Q: What does r²SCAN give for a Zr substitutional on Hf in Ti2HfCN2 (space group P3m1) (on 1 of 4 sublattice sites)?
A: The energy of substitution is 0.28 eV.

Task: estimate the GGA-PBEsol result for the (110) surface of Hf4NbC5 (space group I4/mmm) (6.9 Å film).
Answer: D(E) averaged from about 0.2 eV below to about 0.2 eV above EF 0.154 states/eV per atom

Q: What does WC give for the (11-20) surface of ferroelectric LN (film 10.4 angstroms in thickness)?
A: The valence band maximum below the vacuum level is 6.69 eV.

Q: What does GGA-PBEsol give for a neutral Ga-on-Sb antisite (site 2 of 2) in Ga5As3Sb2 (space group Cm) (30-atom cell, from the pure elements) (remark: doubtful: it includes the strain energy of another functional's geometry)?
A: The E_f is 1.19 eV.

Q: What does HSE03 give for the (110) surface of marshite (cuprous iodide) (film 18.9 angstroms in thickness)?
A: The valence band maximum below the vacuum level is 5.42 eV.
As measured, CuI (F-43m) has an ionisation energy of 6 eV (photoemission threshold).

Q: What does SevenNet-0 (machine-learned potential) give for the (110) surface of chalcopyrite ZnGeP2 (space group I-42d) (5.8 Å film)?
A: The surface energy σ is 0.61 J m⁻².

Q: What does MACE-MPA-0 (machine-learned potential) give for Cd2Hg3ZnTe6 (space group Cm)?
A: The incompressibility is 35 GPa.

Q: What does GGA-PBEsol give for Pb4MoWO10 (space group Cm)?
A: The calculated E_gap is 2.95 eV.

Task: estimate the PET-MAD-S 1.6 (machine-learned potential) result for the (100) surface of ordered InTe0.5S0.5 (space group Pmn21) (film 8.5 angstroms in thickness).
Answer: surface energy σ 0.43 J m⁻²

Q: What does HSE give for holmium monosulfide (space group Fm-3m)?
A: The calculated E_gap is 0.00 eV.

Task: estimate the GGA-PBE result for the (11-20) surface of Ba2AgAuBi2 (space group P-6m2) (film 7.5 angstroms in thickness).
Answer: ⟨dNN⟩ 3.034 Å, film thickness (nucleus to nucleus) 5.428 Å and closest atom–atom distance 2.794 Å

Q: What does PET-OMat-S (machine-learned potential) give for MnFe2 (space group Cmmm) (remark: without LO-TO splitting)?
A: The maximum zone-center phonon frequency (no LO-TO splitting) is 305 cm⁻¹.

Task: estimate the r²SCAN result for the (111) surface of B32 LiZn (film 10.5 angstroms in thickness) (remark: doubtful).
Answer: D(E) averaged from about 0.2 eV below to about 0.2 eV above EF 0.315 states/eV per atom

Task: estimate the r²SCAN result for ZnCd3O4 (space group Pm-3m).
Answer: average volume per atom 12.3 Å3/atom

Task: estimate the GGA-PBEsol result for the (100) surface of CoNi2Si6 (space group I4/mmm) (5.7 Å film).
Answer: work function 5.00 eV

Task: estimate the SevenNet-0 (machine-learned potential) result for Mg3ZnSO3 (space group Amm2).
Answer: average volume per atom 11.5 Å3/atom